crystal  space group  case  theory  remark  result
alpha-quartz SiO2  P3221  interstitial N, charge -1, C1 symmetry  PBEsol at r²SCAN's lattice  -  d(N–O) at the defect 1.441 Å
monoclinic hafnium dioxide  -  Mg_Hf-N_O complex, net charge +2, oxygen site of coordination number 3, defect symmetry C1  HSE06 at r²SCAN's lattice  -  length of the shortest N–O bond at the defect center 1.302 Å
IGZO  #10  Li_Zn-N_O complex, ordered rows of Ga and Zn, defect charge +3, C1 point symmetry  HSE06 at r²SCAN's lattice  further local modes may be missing  length of the shortest N–O bond at the defect center 1.315 Å; average distance between the defect Li atom and 2 neighboring O atoms 1.776 Å